Calculations on CsAgGeF6 (space group P312) with MN15-L yield a conduction-band effective mass of 0.69 mₑ.
With MS0, we obtain for KLiNb2O6 (space group #38) a conduction-band effective mass of 0.62 mₑ.